Simulation summary

Within r²SCAN, Nb2 W1 [P-3m1] (remark: doubtful) is found to have an average vF of 4.858 10⁵ m/s.
Within GGA-PBEsol, CdFeOS [R3m] is found to have an average vF of 1.889 10⁵ m/s, a spin polarization near the Fermi level of -54.13 % and a maximum site-projected spin moment of 3.261 μB.
Th1 Zn2 [P6/mmm] (+1.2% [1-100]/[11-20] shear strain) was studied in WC (remark: doubtful), where its average vF equals 3.302 10⁵ m/s.
Within LDA, NiCu [C2/m] (+2.4% uniaxial strain along [010]) is found to have an average vF of 2.334 10⁵ m/s, a strain energy Es of 3.477 meV per atom and a uniaxial stress (+ tensile, − compressive) of 4.400 GPa.